DFT results

Task: estimate the r²SCAN result for AuAg₂In (P6̄m2, No. 187).
Answer: isotropic shear modulus μ (Hill approximation) 21.30 GPa, polycrystalline Young's modulus (Hill) 59.23 GPa, C11 106.7 GPa, C12 77.05 GPa, C13 77.12 GPa and C33 140.8 GPa

Q: What does GGA-PBEsol give for NaCl-type RbBr?
A: The isotropic shear modulus μ (Hill approximation) is 6.95 GPa, the polycrystalline Young's modulus (Hill) is 17.88 GPa, the C11 is 33.53 GPa, the C12 is 4.16 GPa, the C44 is 3.99 GPa and the ω_max(Γ) of the simulation cell is 89.72 cm⁻¹.
In experiments on RbBr (Fm-3m), the shear modulus is 6.46 GPa (rock salt, single crystal, 295 K, Hill average of single-crystal constants, ultrasonic pulse), the Young's modulus is 16.71 GPa (NaCl structure, polycrystal, 298 K, Voigt-Reuss-Hill average of single-crystal constants, from single-crystal elastic constants), the C11 is 31.6 GPa (295 K), the C12 is 4.8 GPa (NaCl type, single crystal, 298 K) and the C44 is 3.8 GPa (295 K).

Q: What does PET-OMAD-S (machine-learned potential) give for RhCuAl₂ (P4/mmm, No. 123)?
A: The isotropic shear modulus μ (Hill approximation) is 64.04 GPa, the polycrystalline Young's modulus (Hill) is 168.7 GPa, the C11 is 211.5 GPa, the C12 is 118.1 GPa, the C13 is 136.2 GPa and the C33 is 178.2 GPa.

Q: What does PET-OMAD-S (machine-learned potential) give for zinc-blende CdS?
A: The isotropic shear modulus μ (Hill approximation) is 16.58 GPa, the polycrystalline Young's modulus (Hill) is 45.54 GPa, the C11 is 72.17 GPa, the C12 is 53.96 GPa, the C44 is 24.74 GPa and the Poisson's ratio ν_H in the Hill approximation is 0.374.
As measured, CdS (P63mc) has a shear modulus of 15 GPa. As measured, CdS (hexagonal, P63mc) has a Young's modulus of 42 GPa (polycrystal, 293 K) and a Poisson's ratio of 0.38 (polycrystal, 293 K).

Q: What does PET-OMAD-S (machine-learned potential) give for gamma2′-AuCd?
A: The isotropic shear modulus μ (Hill approximation) is 23.99 GPa, the polycrystalline Young's modulus (Hill) is 67.06 GPa, the ω_max(Γ) of the simulation cell is 153.8 cm⁻¹, the Poisson's ratio ν_H in the Hill approximation is 0.397, the speed of sound (longitudinal, polycrystalline) is 3.155 km/s and the transverse sound velocity v_t of the polycrystalline aggregate is 1.302 km/s.

Task: estimate the GGA-PBEsol result for ordered Zn₀.₂₅Cd₀.₇₅Te (P4̄3m, No. 215).
Answer: isotropic shear modulus μ (Hill approximation) 15.91 GPa, polycrystalline Young's modulus (Hill) 42.61 GPa, ω_max(Γ) of the simulation cell 168.9 cm⁻¹, ΔH_mix relative to CdTe (F4̄3m) and ZnTe (F4̄3m) 6.781 meV/atom, Poisson's ratio ν_H in the Hill approximation 0.339 and speed of sound (longitudinal, polycrystalline) 3.355 km/s

Q: What does GGA-PBEsol give for Rb₂HgO₂ (I4/mmm, No. 139)?
A: The isotropic shear modulus μ (Hill approximation) is 12.41 GPa, the polycrystalline Young's modulus (Hill) is 32.47 GPa, the C11 is 36.45 GPa, the C12 is 17.21 GPa and the C13 is 21.01 GPa.

Task: estimate the PET-OMAD-S (machine-learned potential) result for CuRhO₂ (C2/m, No. 12).
Answer: isotropic shear modulus μ (Hill approximation) 36.07 GPa, polycrystalline Young's modulus (Hill) 101.4 GPa, Poisson's ratio ν_H in the Hill approximation 0.405, speed of sound (longitudinal, polycrystalline) 5.625 km/s, transverse sound velocity v_t of the polycrystalline aggregate 2.244 km/s and θ_D from elastic constants 335.3 K

Q: What does GGA-PBE give for body-centered cubic Nb?
A: The isotropic shear modulus μ (Hill approximation) is 30.86 GPa, the polycrystalline Young's modulus (Hill) is 87.34 GPa, the C11 is 251.2 GPa, the C12 is 131.3 GPa, the C44 is 19.12 GPa and the Poisson's ratio ν_H in the Hill approximation is 0.415.
Experimentally, Nb (Im-3m) has a shear modulus of 37.5 GPa (bcc, polycrystal, 298 K), a Young's modulus of 103.4 GPa (bcc), a C11 of 246.5 GPa (bcc, single crystal, 300 K), a C12 of 134 GPa, a C44 of 28.73 GPa (bcc, single crystal, 300 K) and a Poisson's ratio of 0.38 (bcc, 293 K).

Q: What does GGA-PBEsol give for sphalerite-type CdTe (at 3 GPa)?
A: The isotropic shear modulus μ (Hill approximation) is 12.60 GPa, the polycrystalline Young's modulus (Hill) is 35.12 GPa, the C11 is 64.86 GPa, the C12 is 50.45 GPa and the C44 is 18.32 GPa.
Measurements on CdTe (F-43m) at ambient pressure find a shear modulus of 14.2 GPa and a C11 of 53.6 GPa (300 K). Measurements on CdTe (cubic, F-43m) at ambient pressure find a C12 of 36.8 GPa (single crystal). Measurements on CdTe (zincblende, F-43m) at ambient pressure find a Young's modulus of 37 GPa and a C44 of 19.94 GPa (298 K).

Task: estimate the GGA-PBEsol result for HfSiC₂ (P4̄m2, No. 115).
Answer: isotropic shear modulus μ (Hill approximation) 37.06 GPa, polycrystalline Young's modulus (Hill) 103.8 GPa, C11 322.3 GPa, C12 64.03 GPa, C13 130.4 GPa and C33 280.2 GPa

Task: estimate the GGA-PBEsol result for alpha-MgH₂ (P4₂/mnm, No. 136) (+6.75% shear strain between [001] and [100]).
Answer: isotropic shear modulus μ (Hill approximation) 31.92 GPa, polycrystalline Young's modulus (Hill) 79.32 GPa, energy difference ΔE with respect to the unstrained lattice 5.180 meV/atom, shear stress τ 2.436 GPa and Poisson's ratio ν_H in the Hill approximation 0.242

Task: estimate the GGA-PBEsol result for cubic Ca₂Ge.
Answer: isotropic shear modulus μ (Hill approximation) 24.80 GPa, polycrystalline Young's modulus (Hill) 60.94 GPa, C11 83.39 GPa, C12 14.44 GPa, C44 19.84 GPa and ω_max(Γ) of the simulation cell 237.7 cm⁻¹

Q: What does PET-OMAD-S (machine-learned potential) give for Pt₅InP (P4/mmm, No. 123)?
A: The isotropic shear modulus μ (Hill approximation) is 61.33 GPa, the polycrystalline Young's modulus (Hill) is 168.3 GPa, the C11 is 287.7 GPa, the C12 is 207.6 GPa, the C13 is 165.1 GPa and the C33 is 319.0 GPa.

Task: estimate the PET-OMAD-S (machine-learned potential) result for Hf2CN (P4/mmm).
Answer: isotropic shear modulus μ (Hill approximation) 171.0 GPa, polycrystalline Young's modulus (Hill) 416.6 GPa, ω_max(Γ) of the simulation cell 587.8 cm⁻¹, ΔH_mix relative to HfC (Fm3̄m) and HfN (Fm3̄m) -77.86 meV/atom, Poisson's ratio ν_H in the Hill approximation 0.218 and speed of sound (longitudinal, polycrystalline) 5.931 km/s

Task: estimate the PET-OMAD-S (machine-learned potential) result for TiNbH₄ (P4/mmm, No. 123).
Answer: isotropic shear modulus μ (Hill approximation) 22.61 GPa, polycrystalline Young's modulus (Hill) 64.73 GPa, ω_max(Γ) of the simulation cell 1362 cm⁻¹, ΔH_mix relative to TiH₂ (Fm3̄m) and NbH₂ (Fm3̄m) -12.62 meV/atom, Poisson's ratio ν_H in the Hill approximation 0.432 and speed of sound (longitudinal, polycrystalline) 5.843 km/s

Task: estimate the MACE-MPA-0 (machine-learned potential) result for B2 NiGa.
Answer: isotropic shear modulus μ (Hill approximation) 35.33 GPa, polycrystalline Young's modulus (Hill) 98.48 GPa, C11 168.4 GPa, C12 147.4 GPa, C44 74.63 GPa and Poisson's ratio ν_H in the Hill approximation 0.394

Q: What does PET-OMAD-S (machine-learned potential) give for zinc-blende GaAs (F-43m)?
A: The isotropic shear modulus μ (Hill approximation) is 37.50 GPa, the polycrystalline Young's modulus (Hill) is 94.01 GPa, the C11 is 96.94 GPa, the C12 is 46.80 GPa, the C44 is 49.13 GPa and the Poisson's ratio ν_H in the Hill approximation is 0.253.
In the lab, GaAs (F-43m) shows a shear modulus of 48.8 GPa (zincblende, isotropic polycrystal average), a Young's modulus of 119 GPa (single crystal), a C11 of 118.8 GPa (single crystal, 298 K, adiabatic), a C12 of 53.8 GPa (cubic, single crystal), a C44 of 59.52 GPa (single crystal, 298 K) and a Poisson's ratio of 0.24.

Q: What does PET-OMat-S (machine-learned potential) give for Li₃Cu (Pm3̄m, No. 221)?
A: The isotropic shear modulus μ (Hill approximation) is 7.13 GPa, the polycrystalline Young's modulus (Hill) is 19.19 GPa, the C11 is 23.77 GPa, the C12 is 19.15 GPa, the C44 is 14.46 GPa and the Poisson's ratio ν_H in the Hill approximation is 0.345.

Task: estimate the PET-OMAD-S (machine-learned potential) result for ordered Sc₀.₇₅Al₀.₂₅N (Imm2, No. 44).
Answer: isotropic shear modulus μ (Hill approximation) 76.43 GPa, polycrystalline Young's modulus (Hill) 199.2 GPa, ω_max(Γ) of the simulation cell 690.2 cm⁻¹, Poisson's ratio ν_H in the Hill approximation 0.303, speed of sound (longitudinal, polycrystalline) 8.595 km/s and transverse sound velocity v_t of the polycrystalline aggregate 4.569 km/s

Q: What does GGA-PBEsol give for CsO₃Br (R3m, No. 160)?
A: The isotropic shear modulus μ (Hill approximation) is 10.46 GPa, the polycrystalline Young's modulus (Hill) is 26.24 GPa, the C11 is 38.27 GPa, the C12 is 12.38 GPa, the C13 is 9.68 GPa and the C33 is 24.50 GPa.

Task: estimate the PET-OMAD-S (machine-learned potential) result for CaCu₂Si₂ (I4/mmm, No. 139).
Answer: isotropic shear modulus μ (Hill approximation) 60.41 GPa, polycrystalline Young's modulus (Hill) 149.8 GPa, C11 174.4 GPa, C12 39.44 GPa, C13 63.33 GPa and C33 186.8 GPa

Task: estimate the GGA-PBEsol result for AlBNAs (R3m, No. 160) (-3% uniaxial strain along [0001]).
Answer: isotropic shear modulus μ (Hill approximation) 104.6 GPa, polycrystalline Young's modulus (Hill) 259.4 GPa, C11 344.0 GPa, C12 76.72 GPa and C13 68.79 GPa

Task: estimate the PET-OMAD-S (machine-learned potential) result for AgBiS₂ (R3̄m, No. 166).
Answer: isotropic shear modulus μ (Hill approximation) 19.90 GPa, polycrystalline Young's modulus (Hill) 54.32 GPa, C11 103.0 GPa, C12 55.04 GPa, C13 52.82 GPa and C33 79.91 GPa